Calculated properties

Task: estimate the HSE result for a selenium dopant on a zirconium site in a-Zr–O (33.3 at.% Zr and 66.7 at.% O) (mean across sites) (remark: this method missed its lab check; a learned potential made the glass).
Answer: vertical level above valence band (charge -1 to 0) 1.23 eV and vertical level below conduction band (charge -1 to 0) 3.98 eV

Q: What does HSE give for electrons trapped by the film itself in amorphous silicon-nitrogen (42.9 at.% Si and 57.1 at.% N) (mean across sites) (remark: this method missed its lab check in oxides; a learned potential made the glass; often inside a band)?
A: The vertical level above valence band (charge -1 to -2) is 4.41 eV and the vertical level below conduction band (charge -1 to -2) is -0.18 eV.